Computed values

r²SCAN+SOC predicts that Zr2TaMoC4 (R3m) has a D(E) averaged from about 0.2 eV below to about 0.2 eV above EF of 0.317 states/eV per atom.